Simulation summary

| compound | space group | system | method | result |
|---|---|---|---|---|
| Cu5FeIn6O13 | P-6m2 | - | r2SCAN+U | calculated density 6.32 g/cm^3; energy relative to competing phases 10 meV/atom |
| Sb₂B₃N₃Te₃ | P321 | - | HSE06 hybrid DFT | theoretical band gap 0.91 eV |
| Ti₂GaSiN₅ | P4/nmm | - | r2SCAN meta-GGA | cell volume per atom 10.6 Å3/atom |
| zinc titanium nitride (ZnTiN₂) | R-3m | (10-14) surface plane | r2SCAN meta-GGA | surface energy 1.01 J/m² |
| PdAg₃YO₄ | Cmce | - | r2SCAN meta-GGA | cell volume per atom 14.6 Å3/atom |
| ZrAuTl | P4/nmm | - | r2SCAN meta-GGA | formation energy per atom -0.26 eV atom⁻¹ |
| CsAgI2 | C2/c | (201) surface | r2SCAN meta-GGA | ionization potential (IP) 5.51 eV |
| BiGaO₅C | Pnma | - | r2SCAN+rVV10 | formation energy per atom -1.69 eV atom⁻¹ |
| BeSr₂Ba₂O₅ | I-42m | - | r2SCAN meta-GGA | cell volume per atom 16.9 Å3/atom |
| InV2O4 | I41/amd | - | r2SCAN+U | largest altermagnetic splitting between spin-up and spin-down bands 0.32 eV; average altermagnetic (AM) splitting of opposite-spin bands 0.060 eV; energy by which the lowest altermagnetic ordering is favored over its best non-AM competitor 5.6 meV per magnetic atom |
| SbTeCl | F-43m | - | rev-vdW-DF2 | calculated density 4.81 g/cm^3; energy relative to competing phases 63 meV/atom |
| Ti2MoFe6 | P-62m | - | r2SCAN meta-GGA | theoretical band gap 0.00 eV |